First-principles data

wurtzite AlN with In on 16.7% of the cation sites and La on 16.7% of the cation sites (stress-free, one quasi-random Al32In8La8N48 cell, single domain) was studied in r²SCAN+rVV10 (remark: this method missed its lab check), where its d<sub>33</sub> equals 6.6 pm/V, its d<sub>31</sub> equals -3.3 pm/V, its d<sub>15</sub> equals -7.4 pm/V and its clamped-film piezoelectric coefficient d33,f along c equals 4.31 pm/V.
the gas-phase dissociative electron attachment e⁻ + MgCp2(NH3) → MgCp2⁻ + NH3 was studied in B2GP-PLYP-D3(BJ)//ωB97X-D3(BJ) (remark: not checked against measurements), where its thermochemical threshold at 0 K equals 0.68 eV.